At the an optimally tuned hybrid with spin-orbit coupling level, the calcium aluminum arsenide Ca3AlAs3 in #62 shows a computed band gap of 1.56 eV.

According to Meep, on r2SCAN, CrB-type GeY has a wire grid's extinction ratio at 365 nm of 33.0 dB and a wire grid's transmittance at 365 nm of 65 %.